r²SCAN+rVV10 run on wurtzite GaN with Sc on 41.7% of the cation sites, (0001) film at 0% biaxial strain, one quasi-random Ga28Sc20N48 cell, single domain (remark: not checked against measurements) finished: stiffness coefficient C11 = 275 GPa, stiffness coefficient C12 = 143 GPa, stiffness coefficient C13 = 129 GPa, stiffness coefficient C33 = 201 GPa, stiffness coefficient C44 = 76 GPa
HISS run on monoclinic hafnium oxide (space group P21/c), N-H pair (N(O)–H(i)), 3-fold Hf-coordinated O site, mean distance 2.08 Å, total magnetic moment 1 μB for q = +1 and 0 μB for q = 0 (remark: one charge is never the lowest (negative U); this method missed its lab check) finished: (+1/0) thermodynamic transition level above the valence band edge = 1.72 eV, (+1/0) thermodynamic transition level below the conduction band edge = 4.85 eV
r²SCAN+rVV10 run on wurtzite Al0.67Sc0.33N with 8.33% Ga on the cation sublattice, 0 GPa, one Al28Sc16Ga4N48 quasirandom supercell, spatially uniform +P to −P switching through P6_3/mmc finished: P_sp (half the switching charge along c) = 111.6 μC cm⁻², mean anion displacement relative to the cations = 1.070 Å, effective charge of an anion over its travel = -3.02 e
RPBE//rev-vdW-DF2 run on dissociation of SiCl3N(C(CH3)(NCH3))(CH3)* into SiCl2N(C(CH3)(NCH3))(CH3)* and Cl* on Si-terminated NiSi2(111) (remark: the saddle is mainly another motion than the bond's breaking) finished: TS energy vs. gas-phase reactant = 1.36 eV
HSE06 (relaxed in HSE06) run on self-trapped holes (a peroxide at charge +2) in amorphous In-Zn oxide (In:Zn = 2:1), on atoms within a few Å of an O site at the top of the valence band, originally bonded to In at 2.02 Å, In at 2.03 Å, Zn at 2.34 Å, Fermi level at the conduction band minimum, against the perfect film (remark: a learned potential made the glass; not checked against measurements, and a related check on crystals missed; one site in one model; includes a lasting rearrangement of the glass) finished: E^f (q = +2) = 2.17 eV
transition-state theory on RPBE//r²SCAN+rVV10 run on otherwise H-terminated 4H-SiC(000-1), reaction H(g) + CH3* → CH2* + H2(g) (abstraction by a radical) at a surface C atom, H adsorbed on a neighbouring C atom, 0.98 nm² slab cell (remark: r2SCAN+rVV10 missed its lab check on barriers) finished: log rate (base 10, s⁻¹ per free site) with the gas at 1 Torr as the initial state, at 1100 °C = 5.0, log rate (base 10, s⁻¹ per free site) with the gas at 1 Torr as the initial state, at 1350 °C = 5.1, log rate (base 10, s⁻¹ per free site) with the gas at 1 Torr as the initial state, at 1600 °C = 5.1
optB88-vdW//rev-vdW-DF2 run on reaction Hf(N(CH3)2)(NH)* → Hf(HN(CH3)2)N* on Hf/N-terminated HfN(100) (remark: this method puts whole depositions too far uphill; the program warned about an electronic state) finished: reaction energy E_rxn, non-interacting separate adsorbates = 1.53 eV
r²SCAN+rVV10 run on planar-constrained hexagonal h-AlN with 8.33% of the cations replaced by Sc, film constrained in plane to the (0001) net of the wurtzite phase, equibiaxial strain +1%, alloy modeled by one Al44Sc4N48 SQS (remark: not checked against measurements) finished: a-axis lattice parameter = 3.173 Å, c-axis lattice parameter = 4.366 Å
rev-vdW-DF2 run on step in which adsorbed CH3C(CH2)CH3 and adsorbed O react to give adsorbed CH3C(CH2)CH2 and adsorbed OH on Mo(111) (remark: not checked against measurements) finished: reaction energy E_rxn, non-interacting separate adsorbates = 0.24 eV
r²SCAN run on interstitial O at the MoSi2(110)/TaN(0001) coincidence interface (tetragonal MoSi2, N-terminated WC-type TaN), lowest-energy interstitial site, 1 solute per 0.71 nm², 4:9 surface-cell coincidence, twist 0.1°, TaN strain 2.8% and 2.5% (remark: not checked against measurements; an idealized interface, with no sites tried inside the TaN) finished: segregation energy, E_seg, with the solute at an interstitial site in bulk MoSi2 as reference (negative for attraction) = -4.29 eV
LAK on r²SCAN geometries run on a-InGaZnO (In:Ga:Zn = 5:1:6), O atom (bonded to 4 In; to 3 In without the defect; 2.58 Å from the defect) at an O vacancy holding one H (charge -1; as H on metal; the missing O was bonded to 2 In and 2 Zn; nearest metals Zn at 1.9 Å, In at 2.1 Å, In at 2.1 Å, Zn at 2.5 Å and In at 3.2 Å) (remark: such values missed their lab check; a learned potential made the glass; it may ionize in a larger cell; metals trap two of the electrons, and in HSE06 such forms are almost never as stable as charge +1) finished: ¹⁷O quadrupolar coupling constant C_Q = 2.80 MHz
transition-state theory on r²SCAN+rVV10 run on clean W(110) surface, reaction C6H13S* → C6H13* + S* at a full inhibitor layer of hexanethiol (bound by HexSH → C6H13S* + ½ H2; 6.1 per nm²), cell footprint 1.48 nm² (remark: this method missed its lab check on layers' densities and losses; the loss may only thin the layer; the product can fall back, so it assumes a further step that takes 1 s; the products may lie far above their lowest places; the reference surface relaxed to a lower form) finished: log10 of the site-normalized net reaction rate in s⁻¹ at 150 °C, with competing channels neglected = 1.4, log10 of the site-normalized net reaction rate in s⁻¹ at 250 °C, with competing channels neglected = 1.2, log10 of the site-normalized net reaction rate in s⁻¹ at 350 °C, with competing channels neglected = 1.0, log10 of the site-normalized net reaction rate in s⁻¹ at 450 °C, with competing channels neglected = 0.8
r²SCAN run on amorphous In-Ga-Zn oxide (In:Ga:Zn = 1:2:1), O atom (bonded to 2 In and 1 Ga; 2.40 Å from the defect) at an O vacancy (charge 0; the missing O was bonded to 1 In and 2 Ga; nearest metals In at 1.6 Å, Ga at 1.7 Å, Ga at 2.9 Å, In at 3.1 Å and Zn at 3.4 Å) (remark: such values missed their lab check; a learned potential made the glass; includes a lasting rearrangement of the glass) finished: ¹⁷O quadrupolar coupling constant C_Q = -3.85 MHz, asymmetry η_Q of the quadrupole coupling tensor = 0.65
harmonic transition-state theory on optB88-vdW//rev-vdW-DF2 run on CHCHCHCHC* → CHCHCH* + CHC* reaction on silicon-terminated PtSi(011) (axes b < a < c) (remark: the same calculation in rev-vdW-DF2 missed its lab check on barriers; the surface itself rearranges) finished: log10 of the rate constant of the forward reaction in s⁻¹ at 200 °C = -2.6, log10 of the rate constant of the forward reaction in s⁻¹ at 300 °C = 0.3, log10 of the rate constant of the forward reaction in s⁻¹ at 400 °C = 2.3
PBE0-D3(BJ) run on gaseous Al(nPr)3 finished: distance from the central Al to the ligand C atom = 1.971 Å, intrinsic atomic orbital charge on the central Al = 1.08 e, q(Al) of the central atom from Bader analysis = 2.27 e
LAK on r²SCAN geometries run on β-Ga2O3 (C2/m) with I on 2.78% of the O sites (1.6×10²¹ cm⁻³), periodic array of neutral dopants, site beside 3 Ga (1 of them tetrahedral), at the undoped r2SCAN lattice, no spin-orbit coupling (remark: not checked against measurements; forms that distort the whole host were lower) finished: number of free electrons per dopant atom = 1
r²SCAN run on α-Al2O3 (space group R-3c), Ga on Al's site next to interstitial O, charge -2 finished: Bader charge on a single Al atom at 2.8 Å from the defect centre = 2.51 e, Bader charge on a single O atom at 3.2 Å from the defect centre = -1.57 e, Bader charge on a single O atom at 3.4 Å from the defect centre = -1.67 e, Bader charge on a single O atom at 3.7 Å from the defect centre = -1.61 e, Bader charge on a single Al atom at 3.7 Å from the defect centre = 2.52 e, Bader charge on a single O atom at 3.8 Å from the defect centre = -1.68 e
LAK + Boltzmann transport with a constant mean free path run on BaPb3 (space group R-3m), r2SCAN structure (remark: the same calculation in r2SCAN missed its lab check; so anisotropic that a polycrystal's value can lie far from the mean) finished: ordinary low-field Hall coefficient R_H for B ∥ a at 295 K (negative for electrons) = 3.98 ×10⁻¹⁰ m³/C, low-field ordinary Hall coeff. (295 K, B ∥ c, n-type negative) = 6.70 ×10⁻¹⁰ m³/C, 295 K ordinary Hall coeff. (low field, avg. over directions, − for electrons, + for holes) = 4.89 ×10⁻¹⁰ m³/C
r²SCAN run on a-InGaZnO (In:Ga:Zn = 2:1:2), O atom (neighbours Ga at 1.86 Å (which has 4 O), Ga at 1.86 Å (3 O), In at 2.18 Å (6 O); 5.42 Å from the defect) at an O vacancy holding one H (charge 0; as H on metal; the missing O was bonded to 2 In and 2 Zn; nearest metals Zn at 1.9 Å, In at 2.1 Å, In at 2.3 Å, Zn at 2.4 Å and Ga at 2.7 Å) (remark: a learned potential made the glass; it may ionize in a larger cell; this form is never the stable one in HSE06) finished: local s spin magnetization inside the PAW sphere = 0.007 electrons, p-projected spin density integrated over the atomic PAW sphere = 0.056 electrons
r²SCAN run on hexagonal gallium nitride, Sr on the Ga site, charge state -1 finished: Sr off-site displacement Δr = 0.01 Å
r²SCAN run on monoclinic gallium oxide, Tc on the Ga site, 6-fold O-coordinated Ga site, mean distance 2.00 Å, total magnetic moment 3 μB for q = +1 and 2 μB for q = 0 (remark: the host also self-traps holes; such values missed their lab check) finished: full width at half maximum of the emission band at 0 K for hole capture at charge 0 = 0.51 eV
B3LYP-D4/C-PCM run on the second intermediate in the aqueous cleavage of the Sn-O bond of Sn(OH)3-OIn(OH)2(H2O) (a cluster model of an oxide of In, Ga, Zn or Sn, such as IGZO or ITO) by H2O2 (keeping its O-O bond), 3 further explicit waters, etchant at 1 mol/L, a path on which the metal first binds the new group; at this point: with the bond whole and a new group other than water on the metal finished: Sn–O distance to the leaving group = 2.167 Å
GGA-PBEsol run on polar orthorhombic (Pca21) HfO2 with Ti on 6.25% of the cation sites, (111) film, ε_xx = ε_yy = -1%, single SQS cell (Hf30Ti2O64) (remark: not checked against measurements) finished: a-axis lattice parameter = 5.196 Å, cell parameter b = 4.978 Å, c-axis lattice parameter = 5.009 Å
r²SCAN on HSE06 geometries run on monoclinic IGZO (space group P2/m), Hg on the Ga site, Ga and Zn ordered in rows, charge 0, spin 1/2, about Cs symmetry, nucleus: O with 1 Hg at 2.09 Å and 3 In at 2.19 to 2.22 Å, 4.27 Å from the atom with the most spin (remark: in a test radical the isotropic part was over 25% off the all-electron value) finished: a_iso(¹⁷O) = -36.7 MHz, anisotropic ¹⁷O hyperfine coupling constant b (A∥ = a + 2b) = -23.9 MHz